First-principles data

Formula & Symmetry & Method & Remark & ΔH_mix relative to HfSn2 (I4/mcm) and TiSn2 (I4/mcm) [meV per atom] \\
\hline
ordered Hf0.75Ti0.25Sn2 & No. 89 & r2SCAN+D3(BJ)-ATM & doubtful: the cell and its end members may not have kept one structure & 3.990 \\